We ran r2SCAN on a substitutional platinum impurity at the chromium site in CrFeO3 in R-3 (1 out of 8) and found that its total magnetization of the cell is 18 μB and its largest on-site spin moment is 3.957 μB.